Computed values

AgBS2 (space group P21) by PBEsol (remark: doubtful) -> directionally averaged hole effective mass (harmonic mean) 1.409 m_e
ordered Be3Cd0.5Hg0.5S4 (space group F-43m) by HSE06 -> formation energy per atom -0.9 eV/atom
Rh2Sc7Se2, film, in (010) orientation,, about 14 Å thick, orientation given in the ordered crystal's axes, with cobalt in place of the outermost rhodium by r2SCAN -> maximum local spin moment 0.512 Bohr magnetons
beta-beryllium oxide by B3PW91 -> 50th-percentile optical transition energy 16.67 eV